Simulation summary

DD-PBE0 on HSE06 geometries gives Ga-site Mg neighboring P-site O (MgGa–OP) in zinc-blende GaP in F-43m (charge -1, spin 1/2, about Cs symmetry, nucleus: P with 4 Ga at 2.35 to 2.36 Å, 5.95 Å from the atom with the most spin, mean of 2 alike) (remark: the isotropic part lacks core polarization) an isotropic ³¹P hyperfine coupling a of 67.6 MHz and an axial ³¹P hyperfine coupling b (A∥ = a + 2b) of 5.75 MHz.
LAK on r²SCAN geometries gives a Ga atom (bonded to 4 O; 3.57 Å from the defect) at an O vacancy (charge +2; the missing O was bonded to 1 In, 2 Ga and 1 Zn; nearest metals Ga at 1.9 Å, Zn at 2.2 Å, In at 2.3 Å, Ga at 2.4 Å and Ga at 3.5 Å) in amorphous In-Ga-Zn-O (In:Ga:Zn = 1:4:1) (remark: such values missed their lab check; a learned potential made the glass; includes a lasting rearrangement of the glass) a quadrupole coupling C_Q of ⁷¹Ga of 14.3 MHz.